sapphire (Al2O3), Ca-C pair (Ca_Al–C_Al), charge +1, spin 1/2, about C1 symmetry, nucleus: Al with 6 O at 1.84 to 1.97 Å, 3.85 Å from the atom with the most spin
functional: DD-PBE0 on HSE06 geometries
remark: a lower, rearranged state exists; the isotropic part lacks core polarization
isotropic ²⁷Al HFCC: 11.7 MHz
b(²⁷Al) = (A∥ − A_iso)/2: 3.39 MHz

alpha-cristobalite SiO2 (101) surface carrying 4.9 × 10¹⁴ single silanols/cm², band of the bend of OH bonded to Si (mixed with the Si-O stretch of OH bonded to Si; motion of the slab's own bonds; 4 modes per cell) at the reacting site after the step O-SiMe3* + SiCl4 → O-SiCl3* + SiMe3Cl (earlier: SiMe3(NMe2) binds at O-H and loses NMe2 as HNMe2), cell area 1.6 nm²
functional: rev-vdW-DF2
remark: such values missed their lab check in r2SCAN+rVV10; the product may have lower forms
mean harmonic wavenumber weighted by IR intensity: 864 1/cm